We ran RPBE on the (001) surface plane of CsRbAg2PdTe3 (Cmce, orthorhombic) (remark: on (001), next to Rb and Te) and found that its DFT-RPBE O2 dissociation barrier relative to the adsorbed molecule is 0.82 eV, its dissociative adsorption barrier of gas-phase O2 (RPBE) is 0.35 eV, its DFT-RPBE energy of side-by-side O2 dissociation products is -2.17 eV and its RPBE transition-state energy for O2 dissociation is 0.35 eV.